DFT results

| Crystal | Symmetry | Method | Minimum U–Cl interatomic distance [Å] | Minimum Cs–Cl interatomic distance [Å] |
|---|---|---|---|---|
| Cs2UCl7 | C2/c, no. 15 | r²SCAN+U | 2.54 | 3.43 |